DFT results

Formula & Symmetry & Case & Functional & Remark & Result \\
\hline
2H-MoTe$_2$ (P63/mmc) with 12.5% of the Mo atoms replaced by Nb (1.6×10²¹ cm⁻³) & - & layered bulk crystal, periodic neutral dopants, pristine r2SCAN+rVV10 cell, no SOC & LAK on r²SCAN+rVV10 geometries & not checked against measurements & number of free holes per dopant atom 1 \\
gas-phase dissociation In(EtCp)Me2 → In(EtCp)Me + CH3 & - & - & ωB97M-V//ωB97X-D3(BJ) & not checked against measurements & energy required to break the bond at T = 0 K 2.57 eV \\
rutile SnO$_2$ & No. 136 & tin-site cadmium & DD-RSH-CAM & a charge may not be stable & spectral width of the emission at T = 300 K (e⁻ capture, initial q = -1) 0.55 eV \\
reaction Ta(N(CH3)2)4(NH)* → Ta(HN(CH3)2)(N(CH3)2)3N* on N-terminated ε-TaN(10-11) & - & - & rev-vdW-DF2 & - & TS N···H distance (bond cleavage) 1.22 Å; transition-state N–H distance for the bond being formed 1.39 Å; rigid-slab imaginary frequency at the first-order saddle point, given as a positive number 1120 1/cm; net Bader charge on the adsorbate in the activated complex -0.71 e; ZPE difference between transition state and initial state -0.11 eV \\
reaction Ru(CH2CHCH2)2(cod)* → Ru(CH2CHCH2)(cod)* + CH2CHCH2* on Ru(0001) & - & cod: 1,5-cyclooctadiene & harmonic transition-state theory on r²SCAN+rVV10//rev-vdW-DF2 & the same calculation in rev-vdW-DF2 missed its lab check on barriers; it probably has a faster way to split; only an estimate, as no saddle converged & log10 k$_{fwd}$ (s⁻¹) at 200 °C 9.3; log10 k$_{fwd}$ (s⁻¹) at 300 °C 10.0; log10 k$_{fwd}$ (s⁻¹) at 400 °C 10.6; log10 of the site-normalized backward rate constant in s⁻¹ at unit coverages, 300 °C -16.4; reactive sticking coefficient at 300 °C (log10) 0.0 \\
NiSi & No. 62 & isolated [100] wire in vacuum, 1.5 nm in diameter,, 76-atom Ni$_{38}$Si$_{38}$ repeat unit & RPBE on rescaled r²SCAN geometries & this method missed its lab check on elements' work functions & electron work function 4.57 eV \\
gaseous SiH3Et & - & name: ethylsilane & ωB97M-V without VV10//ωB97X-D3(BJ) & - & total dipole moment 0.87 D \\
gas-phase reaction Cr(vtms)(CO)5 → Cr(CO)5 + SiMe3(vinyl) & - & vtms: vinyltrimethylsilane & PBE0-D3(BJ) & - & closest Cr···C distance to the leaving ligand in the undissociated reactant 2.297 Å; largest Cr-C separation between the centre and the leaving ligand in the reactant 2.333 Å; Wiberg-Mayer bond order to the leaving group (total) 0.55; net Bader charge on the leaving group in the reactant -0.01 e; non-ZPE-corrected dissociation energy to fragments in their unrelaxed geometries 160 kJ/mol \\
substitutional chlorine impurity (Cl_O) in an amorphous oxide of Ga and Zn in the atomic ratio 1:5 & - & Fermi level at the conduction-band minimum, relative to ½Cl$_2$ and ½O$_2$ & HSE06 hybrid DFT & a learned potential made the glass; not checked against measurements; some of its traps are shallow in r2SCAN, and may ionise in a larger cell & σ of the defect formation energy E^f over all sampled sites for q = -1 0.59 eV \\
Gd substituting for Hf at the 180° domain wall on (010) in ferroelectric orthorhombic (Pca2_1) HfO$_2$ & - & defect of charge -1 at (0, 0, 0) in paraelectric parent coordinates, one per 53 Å² of wall, tetragonal pattern unreversed, polar layers unshifted & LDA on r²SCAN+rVV10 geometries & not checked against measurements; uncorrected for its images' field, which can attract the wall & energy of attraction between the defect and the domain wall (negative if they repel) 0.076 eV; absolute value of the defect energy difference between the two domains 0.002 eV \\
hydrogenated amorphous silicon carbonitride (SiCN:H) with 39% H (modelled as Si36N22C28H54) & - & reaction Si-C + HF → Si-F + H-C of one molecule with one Si-C bond, lowest found in a search over such bonds & rev-vdW-DF2 on r²SCAN+rVV10 geometries & the same calculation in r2SCAN+rVV10 missed its lab check on reaction energies; the glass is a bond-switching model & energy of reaction from the separated gas molecule and glass, negative when energetically favored -2.42 eV \\
gaseous Ge(NHMe)(NEtMe) & - & name: (ethylmethylamido)(methylamido)germanium & binary-encounter-Bethe (BEB) theory on Hartree-Fock orbitals with an ωB97M-V threshold & not checked against measurements & 8 eV total electron ionisation (EI) cross-section 0.0294 Å²; 10 eV total electron ionisation (EI) cross-section 0.988 Å²; 12 eV total electron ionisation (EI) cross-section 2.06 Å²; 15 eV total electron ionisation (EI) cross-section 3.87 Å²; 20 eV total electron ionisation (EI) cross-section 7.95 Å²; 30 eV total electron ionisation (EI) cross-section 13.9 Å² \\
vacant O site in low-density amorphous InGaZnO$_4$ (mass density 5.53 g/cm³) & - & mean across samples, E$_F$ at CBM, reservoir ½O$_2$ & HISS & a learned potential made the glass; not checked against measurements & ΔE$_f$(min) + ΔE$_m$(long-range) for charge state +2 5.04 eV \\
gas-phase reaction Sn(OiPr)2 → SnH(OiPr) + Me2CO & - & - & r²SCAN-D4//PBE0-D3(BJ) & not checked against measurements; the saddle lies below the separated products & one-step enthalpy of the transition state relative to the reactants at 298 K 94.9 kJ/mol \\
a-SiO$_2$ with a surface OH coverage of 4.1 per nm² & - & bis(cyclopentadienyl)dihydridomolybdenum adsorbed on a full inhibitor layer of (dimethylamino)trimethylsilane (bound by SiMe3(NMe2) + H* → SiC3H9* + C2H7N; 2.8 per nm²), A = 1.45 nm² per cell & transition-state theory on ωB97M-V//r²SCAN+rVV10 & not checked against measurements; one patch of a glass that a learned potential made; the slab has a lower form; with estimated vibrations & activation energy for molecular desorption from the Arrhenius equation at 250 °C 0.60 eV; log10 of the rate constant for non-dissociative desorption in s⁻¹ at 150 °C 9.8; log10 of the rate constant for non-dissociative desorption in s⁻¹ at 250 °C 11.2; log10 of the rate constant for non-dissociative desorption in s⁻¹ at 350 °C 12.1 \\
gas-phase reaction NbH5 + H2O → NbH4(OH) + H2 & - & - & CCSD(T)//ωB97M-V & not checked against measurements; the reactants first form a complex; the barrier from the reactants' complex may be much higher & single-step enthalpy barrier at 298 K from separated reactants -65.4 kJ/mol \\
amorphous In-Ga-Zn-O (In:Ga:Zn = 2:2:1) & - & O atom (neighbours Ga at 1.83 Å (which has 4 O), Ga at 1.87 Å (4 O), In at 2.32 Å (6 O)), pristine, quenched model 1 & LAK ΔSCF on r²SCAN geometries & not checked against measurements; a learned potential made the glass & O 1s XPS binding energy shift vs. the mean over O atoms in the defect-free film 0.01 eV \\
amorphous In-Ga-Zn-O (In:Ga:Zn = 2:1:1) & - & In atom (neighbours O at 2.03, 2.06, 2.23, 2.29, 2.31 and 2.35 Å; nearest metal Zn at 2.99 Å; 2.68 Å from the defect) at interstitial H (charge +1; as a hydroxyl; nearest metals In at 2.7 Å, In at 2.7 Å, In at 2.8 Å, In at 3.2 Å and Ga at 3.4 Å) & LAK ΔSCF on r²SCAN geometries & not checked against measurements; a learned potential made the glass; without the cell's charged background, about 0.2 eV higher per unit of positive charge & In 3d XPS binding energy shift vs. the mean over In atoms in the defect-free film 0.27 eV \\
β-Si$_3$N$_4$(0001) termination carrying 6.0 NH$_2$ + 6.0 NH per nm² & - & Cl atom (in Cl3H2NTa; bonded to Ta; one of 3 alike) of the adsorbed product of the step N-TaCl4* + NH3 → N-TaCl3(NH2)* + HCl (earlier: TaCl5 binds at N-H and loses Cl as HCl), θ = 0.67 nm⁻² & r²SCAN ΔSCF on r²SCAN+rVV10 geometries & its lab check passed, but had no case like this; the product may have lower forms & E$_B$(Cl 2p3/2) (adsorbate-free surface E$_{vac}$ = 0, calibrated to one experimental line) 202.47 eV \\
InAs (F-43m) with Sn on 1.56% of the In sites (2.8×10²⁰ cm⁻³) & - & periodic array of neutral dopants, at the undoped r2SCAN+rVV10 lattice, no spin-orbit coupling & r2SCAN meta-GGA & the same calculation in HSE06 missed its lab check & Burstein–Moss shift ΔE$_{BM}$ (undoped host, rigid bands, same electron concentration) 1.291 eV; electron optical mass (pristine host, rigid-band model, same carrier concentration) 0.233 m0; rigid-band unscreened plasma energy of the pristine host at equal electron density 1.28 eV \\
the reaction SiHBr* → SiH* + Br* on Si-terminated Mo3Si(110) & - & - & harmonic transition-state theory on optB88-vdW//rev-vdW-DF2 & the same calculation in rev-vdW-DF2 missed its lab check on barriers & log10 k$_{fwd}$ (s⁻¹) at 200 °C 11.1; log10 k$_{fwd}$ (s⁻¹) at 300 °C 11.4; log10 k$_{fwd}$ (s⁻¹) at 400 °C 11.7; log10 of the site-normalized backward rate constant in s⁻¹ at unit coverages, 300 °C 10.3 \\
zinc blende Si$_{0.5}$Ge$_{0.5}$ & - & silicon-site nitrogen, an ordered alloy, charge 0, spin 1/2, about Td symmetry, nucleus: Ge with 4 Si at 2.40 to 2.41 Å, 8.05 Å from the atom with the most spin, mean of 12 alike & PBEsol on HSE06 geometries & - & N↑ − N↓ in the atom's Voronoi cell 0.004 electrons \\
an isolated pair of neutral I and Re atoms & - & lowest electronic state found, relative to the separate atoms & scalar-relativistic CCSD(T) & not checked against measurements & interaction potential at an internuclear distance of 0.5 Å 4245.7 eV; interaction potential at an internuclear distance of 0.6 Å 2347.1 eV; interaction potential at an internuclear distance of 0.7 Å 1354.0 eV; interaction potential at an internuclear distance of 0.8 Å 806.0 eV; interaction potential at an internuclear distance of 0.9 Å 501.2 eV; interaction potential at an internuclear distance of 1 Å 321.7 eV \\
wurtzite AlN & - & nitrogen-site arsenic, direction-averaged, at a neutral defect density of 1e20 cm^-3 & PBEsol (partly with r²SCAN force constants) + T-matrix and Boltzmann transport & the same calculation in r2SCAN missed its lab check & LTC at 300 K with the defect modelled solely by its mass difference ΔM 151 W/m-K; LTC at 300 K with the defect modelled solely by changes in interatomic force constants 170 W/m-K \\
gas-phase dissociation Ru(CO)3(tBu-dad) → Ru(CO)3 + tBu-dad & - & tBu-dad: 1,4-di-tert-butyl-1,4-diazabutadiene & r²SCAN-D4//ωB97X-D3(BJ) & not checked against measurements & energy required to break the bond at T = 0 K 2.95 eV \\
α-Al$_2$O$_3$ & - & aluminum-site hafnium, spin-polarized, total moment 0 μB at charge state +1 and 1 μB at charge state 0 & HSE06 hybrid DFT & such energies were too low in their lab check & vertical emission energy for radiative electron capture at charge state +1 0.23 eV; E$_{abs}$ for electron photoemission to the conduction band from q = 0 (vertical) 2.45 eV; vertical photoluminescence energy for hole capture at charge 0 5.66 eV; vertical photoionization energy for hole emission from charge state +1 7.88 eV \\
rutile VO2 & P42/mnm & - & rev-vdW-DF2 & not checked against measurements; has imaginary modes; open d shells are described poorly without a U & harmonic formation enthalpy at 298 K relative to solid V and gaseous O$_2$ at 1 bar -2.510 eV atom⁻¹ \\
Ni + OAc dissociation channel of the isolated Ni(OAc) molecule & - & - & r²SCAN-D4//ωB97X-D3(BJ) & not checked against measurements; an electronic state is unsure & energy required to break the bond at T = 0 K 3.70 eV \\
gaseous (SiF3)2O & - & name: hexafluorodisiloxane & binary-encounter-Bethe (BEB) theory on Hartree-Fock orbitals with an ωB97M-V threshold & not checked against measurements & 200 eV total electron ionisation (EI) cross-section 9.51 Å²; 500 eV total electron ionisation (EI) cross-section 6.42 Å²; 1000 eV total electron ionisation (EI) cross-section 4.12 Å² \\
the gas-phase dissociation MnOF2 → MnOF + F & - & - & r²SCAN-D4//ωB97X-D3(BJ) & not checked against measurements & energy required to break the bond at T = 0 K 4.78 eV \\
isolated gold adatom at an A step on Au(111) & - & - & r²SCAN+rVV10 & - & ΔE(terrace → step foot) -0.792 eV \\
amorphous In$_2$O$_3$ & - & O atom (bonded to 3 In; to 4 In without the defect; 3.86 Å from the defect) at interstitial H (charge -1; as a hydroxyl; nearest metals In at 2.6 Å, In at 2.7 Å, In at 2.8 Å, In at 2.9 Å and In at 2.9 Å) & LAK on r²SCAN geometries & such values missed their lab check; a learned potential made the glass; it may ionize in a larger cell; metals trap two of the electrons, and in HSE06 such forms are almost never as stable as charge +1; includes a lasting rearrangement of the glass & nuclear quadrupole coupling constant C_Q of ¹⁷O 2.30 MHz \\